First-principles data

orthorhombic YScGaN3 [Imm2] was studied in PET-OMAD-S+D3(BJ) (machine-learned potential), where its heat of formation equals -1.40 eV atom⁻¹.

orthorhombic Zr2ScRu3 [Immm] was studied in r²SCAN, where its heat of formation equals -0.47 eV atom⁻¹.

Within AM05, tetragonal LiHg2AlSe4 [I-4] is found to have a heat of formation of -0.61 eV atom⁻¹.

cubic TiIrCoCu [F-43m] was studied in vdW-DF2 (remark: doubtful: it includes the strain energy of another functional's geometry), where its heat of formation equals -0.23 eV atom⁻¹.

Within PET-MAD-S 1.6 (machine-learned potential), trigonal HfZr3Ti3Sn [P3m1] is found to have a heat of formation of -0.12 eV atom⁻¹.

Na4Ga3Ge [Pmm2] was studied in GGA-PBEsol, where its heat of formation equals -0.01 eV atom⁻¹.

Sc4GaSeS2 [P2/m] was studied in HSE06, where its heat of formation equals -1.62 eV atom⁻¹.

orthorhombic Nb2PtPd3 [Pmm2] was studied in HSE06 (remark: doubtful: it includes the strain energy of another functional's geometry), where its heat of formation equals -0.63 eV atom⁻¹.

orthorhombic BaTiBi2 [Cmcm] was studied in AM05, where its heat of formation equals -0.45 eV atom⁻¹.

Cd6LaSc [P4/mmm] was studied in GGA-PBEsol, where its heat of formation equals -0.27 eV atom⁻¹.

Within HSE06, tetragonal Ba4MgO5 [I4/m] is found to have a heat of formation of -2.41 eV atom⁻¹.

Within AM05, trigonal AuNi8CuSn2 [P3m1] (remark: doubtful: it includes the strain energy of another functional's geometry) is found to have a heat of formation of -0.06 eV atom⁻¹.

sphalerite ZnSe (sphalerite-type input structure) was studied in rSCAN (remark: doubtful: it includes the strain energy of another functional's geometry), where its heat of formation equals -0.85 eV atom⁻¹. Experimentally, it has a formation enthalpy of -163 kJ/mol (298 K).

monoclinic NbTa4PtAl2 [Pm] was studied in mBEEF, where its heat of formation equals -0.38 eV atom⁻¹.

monoclinic PtSi2 [C2/m] was studied in GGA-PBEsol, where its heat of formation equals -0.44 eV atom⁻¹.

GaNbO4 [Pnc2] was studied in GGA-PBEsol, where its heat of formation equals -2.42 eV atom⁻¹.

Within r²SCAN, ScPb [Pnma] is found to have a heat of formation of -0.44 eV atom⁻¹.

Within MACE-MPA-0 (machine-learned potential), rhombohedral KAl2TaO6 [R-3] is found to have a heat of formation of -2.75 eV atom⁻¹.

Within PET-OMat-S (machine-learned potential), monoclinic NiPtIn3 [P2/m] is found to have a heat of formation of -0.30 eV atom⁻¹.

trigonal GeIn4STe6 [P-3m1] was studied in r2SCAN+rVV10, where its heat of formation equals -0.33 eV atom⁻¹.

Within HSE06, monoclinic NbMoCu2Al4 [C2] (remark: doubtful: it includes the strain energy of another functional's geometry) is found to have a heat of formation of -0.18 eV atom⁻¹.

rhombohedral Sn7Pb2Si5 [R3m] was studied in GGA-PBEsol, where its heat of formation equals 0.22 eV atom⁻¹.

tetragonal Hg2SSe [I41/amd] was studied in GGA-PBEsol, where its heat of formation equals -0.07 eV atom⁻¹.

Within SevenNet-l3i5 (machine-learned potential), tetragonal V3As2 [P4/m] is found to have a heat of formation of -0.47 eV atom⁻¹.

Within PET-OMat-S (machine-learned potential), hexagonal LaCuSb [P63/mmc] is found to have a heat of formation of -0.80 eV atom⁻¹.

Tl2AgRhCl6 [Fm-3m] was studied in HSE06, where its heat of formation equals -0.88 eV atom⁻¹.

tetragonal RhCo2Ir9 [P4/mmm] was studied in GGA-PBEsol, where its heat of formation equals 0.03 eV atom⁻¹.

Within LDA, PdTe6Br2 [P-1] (remark: doubtful: it includes the strain energy of another functional's geometry) is found to have a heat of formation of -0.19 eV atom⁻¹.

orthorhombic PdAu [Imma] was studied in GGA-PBEsol, where its heat of formation equals -0.07 eV atom⁻¹.

Within r²SCAN, tetragonal Co3GaAl2 [I4/mmm] (I4/mmm ordering, 56% unlike pairs) is found to have a heat of formation of -0.45 eV atom⁻¹.

Within r²SCAN, tetragonal MnAg3 [P4/nmm] is found to have a heat of formation of 0.04 eV atom⁻¹.

Within PET-OMAD-S (machine-learned potential), trigonal Al4NPAs2 [P3m1] is found to have a heat of formation of -0.45 eV atom⁻¹.